PBE predicts that InGa3Sb4 (R3m) has a formation energy of -0.13 eV per atom.
GLLB-SC predicts that cubic BTO (shear strain of +2.25% between the [001] and [110] directions) has an electron effective mass of 0.78 electron masses. Experiment gives unstrained BaTiO3 (phase not stated) an electron mass of 10 m_e (smallest effective mass, slightly oxygen-deficient).
LDA gives CdGaS$_2$Cl (P2/m) a hole mass (harmonic mean over directions) of 0.671 m_e.
GW (G0W0@PBEsol) predicts that CdZnTe$_2$ (P$\bar{4}$m2) has a calculated band gap of 1.64 eV.